Computed values

IrNiO4 in P2/c was studied in HSE06, where its net spin moment equals 0.17 μ_B/atom. The (100) surface of SrMnSb2 in P4/nmm (4.4 Å slab) was studied in BLYP (remark: not the ground state), where its net spin moment equals 0.92 μ_B/atom. Within r2SCAN, the (010) surface of Ni5Ge in Cmmm (10.4 Å slab) is found to have a net spin moment of 0.29 μ_B/atom. PbFe2SnO6 in Pmn2_1 was studied in HSE06 (remark: not the ground state), where its net spin moment equals 1.00 μ_B/atom. Within HISS, MnSbSe2Br in Pnma (remark: not the ground state) is found to have a net spin moment of 1.00 μ_B/atom. USb in Fm-3m was studied in HISS, where its net spin moment equals 1.47 μ_B/atom. Within r2SCAN, the (110) surface of TiVZn4 in P4/mmm (9.6 Å slab) (remark: doubtful: the cell isn't fully relaxed) is found to have a net spin moment of 0.29 μ_B/atom. The (010) surface of MnAl2 in Fddd (9.8 Å slab) was studied in r2SCAN, where its net spin moment equals 0.92 μ_B/atom.